Calculated properties

* bare (111)-oriented copper surface, ordered monolayer of the thiol C4H10S (R-SH → RS* + ½ H2, R = butyl), 4.55 molecules per nm², 1 per cell: BEEF-vdW on rev-vdW-DF2 geometries (remark: not checked against measurements) work function of the surface without the monolayer 4.98 eV